First-principles data

Formula & Symmetry & System & Functional & Remark & Isotropic ²⁹Si hyperfine coupling a [MHz] & Axial ²⁹Si hyperfine coupling b (A∥ = a + 2b) [MHz] \\
\hline
diamond cubic Si & Fd-3m & As on Si's site next to Pt on Si's site, charge 0, spin 1/2, about Cs symmetry, nucleus: Si with 4 Si at 2.35 to 2.36 Å, 3.85 Å from the atom with the most spin, mean of 2 alike & r2SCAN on HSE06 geometries & the isotropic part lacks core polarization & -31.6 & -3.52 \\
4H-SiC & P63mc & P on Si's site next to interstitial C, 4H polytype, charge +1, spin 1, on the hexagonal site of Si, about Cs symmetry, nucleus: Si with 4 C at 1.82 to 1.90 Å, 2.56 Å from the atom with the most spin & DD-PBE0 on HSE06 geometries & the isotropic part lacks core polarization & -27.5 & -2.81 \\